Crystal	System	Method	Remark	Result
decomposition step of surface-bound cyclic C(CH2CH3)CH2CH2CH2CH2CH2 to cyclic C(CH2CH3)CH2CH2CH2CH2CH plus adsorbed H on Ru(10-15)	-	optB88-vdW//rev-vdW-DF2	not checked against measurements	reaction energy (each species adsorbed separately) -0.62 eV
CH3C(CH2)(CH3)N* → CH3C(CH2)CH3* + N* on Mo(111)	-	RPBE//rev-vdW-DF2	not checked against measurements	reaction energy (each species adsorbed separately) -0.64 eV
dissociation of adsorbed CH3CHCH3 into adsorbed CH3CCH3 and H on the Ni/Si-terminated NiSi(111) surface	-	RPBE//rev-vdW-DF2	not checked against measurements	reaction energy (each species adsorbed separately) 0.58 eV
CCCC* → 2 C2* on the Si-terminated (112) surface of tetragonal MoSi2	-	RPBE//rev-vdW-DF2	not checked against measurements	reaction energy (each species adsorbed separately) 0.85 eV
the reaction CHCCHCHCHC* → CHCCH* + CHCHC* on Rh(211)	-	r²SCAN+rVV10//rev-vdW-DF2	not checked against measurements; the slab's lower magnetic state isn't used	reaction energy (each species adsorbed separately) 0.08 eV
SiH2N(CH3)2* → SiHN(CH3)2* + H* on W(110)	-	rev-vdW-DF2	not checked against measurements	reaction energy (each species adsorbed separately) -0.33 eV
amorphous SiO2 with a surface OH concentration of 4.1 per nm²	reaction O-H* + (O)2GaEt* → (O)3Ga* + C2H6 (later ligand exchange; following O-H* + GaEt3 → O-GaEt2* + C2H6 and then O-H* + O-GaEt2* → (O)2GaEt* + C2H6; the grafted Ga is bonded to two O of the surface), 1.45 nm² surface cell	HSE06-D3(BJ)//r²SCAN+rVV10	not checked against measurements; may be largely strain; one patch of a glass that a learned potential made	reaction energy (to the separated products) 1.12 eV; reaction energy (to the adsorbed products, before desorption) 0.76 eV; desorption energy of the gaseous product 0.36 eV
surface decomposition of MoOCl3* to MoOCl2* + Cl* on the Si termination of Mo3Si(110)	-	rev-vdW-DF2	this method puts whole depositions too far uphill	reaction energy (each species adsorbed separately) -0.19 eV
rearrangement of Ti(NH2)F4* into Ti(HF)(NH)F3* on the N/Ti termination of TiN(100)	-	r²SCAN+rVV10//rev-vdW-DF2	this method puts whole depositions too far uphill	reaction energy (each species adsorbed separately) 1.74 eV
surface decomposition of CH3CHCH2* to CH3CHCH* + H* on the Si termination of tetragonal-phase WSi2(112)	-	RPBE//rev-vdW-DF2	not checked against measurements	reaction energy (each species adsorbed separately) -0.28 eV
the reaction SiH2Br* → SiH2* + Br* on Si-terminated C49-TiSi2(021) (axes a < c < b)	-	optB88-vdW//rev-vdW-DF2	not checked against measurements	reaction energy (each species adsorbed separately) -0.33 eV
(0001) surface of fluorinated α-Al2O3, 15.3 F atoms/nm²	ligand transfer F* + AlCl(CH3)2 → Cl* + AlF(CH3)2, which hands Cl to a top Al atom (originally bonded to 3 O and 3 F), 1.37 nm² surface cell	RPBE//r²SCAN+rVV10	not checked against measurements; a surface atom is also pulled from its site; the product has a lower form	reaction energy (from the separated reactants to the separated products) 1.75 eV; desorption energy of the gaseous product 0.71 eV
dissociation of adsorbed AlCl into adsorbed Al and Cl on Co(0001)	-	r²SCAN+rVV10//rev-vdW-DF2	this method puts whole depositions too far uphill	reaction energy (each species adsorbed separately) 0.56 eV
H-capped silicon (100)-(2×1) surface, one H on each atom of the dimers	reaction Si-H* + BCl3 → Si-Cl* + BHCl2, 1.18 nm² supercell	HSE06-D3(BJ)//r²SCAN+rVV10	not checked against measurements	reaction energy (from the separated reactants to the adsorbed products) -0.45 eV; reaction energy (from the separated reactants to the separated products) -0.27 eV; desorption energy of the gaseous product 0.18 eV
splitting of surface-bound SiHN(CH3)2 into surface-bound N(CH3)2 and SiH on the Si-terminated (210) face of TiSi (b shortest, a longest)	-	RPBE//rev-vdW-DF2	not checked against measurements	reaction energy (each species adsorbed separately) 0.62 eV
CH2CHC* → CHCHC* + H* on Ir(111)	-	RPBE//rev-vdW-DF2	not checked against measurements	reaction energy (each species adsorbed separately) 0.20 eV
amorphous ZrSiO4 network	reaction Zr-O + H2O → Zr-OH + H-O of one molecule with one Zr-O bond, lowest located in a site search for this bond type	rev-vdW-DF2 on r²SCAN+rVV10 geometries	the same calculation in r2SCAN+rVV10 missed its lab check on reaction energies; a learned potential made the glass; the search is unsure in glasses with a metal; the attacked bond doesn't fully break	reaction energy (from the free gas and the empty glass, negative if favourable) -1.31 eV
splitting of Al(C2H5)I2* into AlI2* and C2H5* on Al-terminated γ-TiAl(110)	-	RPBE//rev-vdW-DF2	this method puts whole depositions too far uphill	reaction energy (each species adsorbed separately) 0.05 eV
dissociation of adsorbed SiHOH into adsorbed OH and SiH on the Si-terminated Mo5Si3(110) surface	-	RPBE//rev-vdW-DF2	not checked against measurements	reaction energy (each species adsorbed separately) 0.23 eV
β-Si3N4(0001) with mixed NH2 (6.0 per nm²) and NH (6.0 per nm²) termination	reaction N-H* + N-SiH3* → (N)2SiH2* + H2 (later ligand exchange; following N-H* + SiH3(NiPr2) → N-SiH3* + HNiPr2; the grafted Si is bonded to one NH of the surface), 1.50 nm² surface cell	rev-vdW-DF2//r²SCAN+rVV10	not checked against measurements	reaction energy (to the separated products) 0.07 eV; reaction energy (to the adsorbed products, before desorption) 0.01 eV; desorption energy of the gaseous product 0.06 eV
dissociation of adsorbed CH2NH into adsorbed CH2N and H on Mo/N-terminated β-Mo2N(001)	-	optB88-vdW//rev-vdW-DF2	not checked against measurements	reaction energy (each species adsorbed separately) 0.00 eV
the reaction AlH3Br* → AlH2Br* + H* on Al/Sc-terminated Al3Sc(111)	-	optB88-vdW//rev-vdW-DF2	this method puts whole depositions too far uphill	reaction energy (each species adsorbed separately) -0.41 eV
N–Si bond scission of SiN* to N* + Si* over the Al/Ni termination of NiAl(110)	-	rev-vdW-DF2	not checked against measurements	reaction energy (each species adsorbed separately) 0.40 eV
CH3C(C)OH* → CH2C(C)OH* + H* on Cu(111)	-	r²SCAN+rVV10//rev-vdW-DF2	not checked against measurements	reaction energy (each species adsorbed separately) 1.03 eV